Simulation summary

Within DD-PBE0 on HSE06 geometries, the chlorine-yttrium pair (Cl_O–Y_Zr) in monoclinic zirconium(IV) oxide (charge +1, spin 1/2, on the O site with 3 Zr at a mean 2.09 Å, about C1 symmetry, nucleus: Zr with 6 O at 2.02 to 2.30 Å and 1 Cl at 2.47 Å, 2.3 Å from the atom with the most spin) (remark: this charge is never the stable one) is found to have a ⁹¹Zr nuclear quadrupole coupling constant (NQCC) of 52.3 MHz and a Voronoi atomic spin population ρ of -0.008 electrons.